{"compound": "ferroelectric o-phase (Pca21) Hf0.5Zr0.5O2 (111) layer between two grounded Ru (0001) contacts", "system": "6 cation planes thick, ordered alloy, hcp Ru strained to fit the film, abrupt single-domain model, polarization counted from cubic fluorite, with In in place of all the outermost cations and 1/2 O removed for each outermost cation at its top interface, polarized away from the top interface, at the interface that the polarization points away from", "method": "r2SCAN+rVV10", "remark": "not checked against measurements; the film reconstructed here", "O(film)–Ru(electrode) contacts per unit interface area [per nm²]": 15.5, "minimum distance between O in the film and Ru in the electrode [Å]": 1.99, "⟨d⟩ of O(film)–Ru(electrode) contacts [Å]": 2.12, "In(film)–Ru(electrode) contacts per unit interface area [per nm²]": 17.7, "minimum distance between In in the film and Ru in the electrode [Å]": 2.73, "⟨d⟩ of In(film)–Ru(electrode) contacts [Å]": 3.12}
{"compound": "ferroelectric o-phase (Pca21) HfO2 (111) layer between two grounded Ru (0001) contacts", "system": "6 cation planes thick, hcp Ru strained to fit the film, abrupt single-domain model, polarization counted from cubic fluorite, with 1/2 O added for each outermost cation at its top interface, polarized away from the top interface, at the interface that the polarization points toward", "method": "r2SCAN+rVV10", "remark": "not checked against measurements", "O(film)–Ru(electrode) contacts per unit interface area [per nm²]": 6.7, "minimum distance between O in the film and Ru in the electrode [Å]": 2.05, "⟨d⟩ of O(film)–Ru(electrode) contacts [Å]": 2.10, "Hf(film)–Ru(electrode) contacts per unit interface area [per nm²]": 31.2, "minimum distance between Hf in the film and Ru in the electrode [Å]": 2.99, "⟨d⟩ of Hf(film)–Ru(electrode) contacts [Å]": 3.36}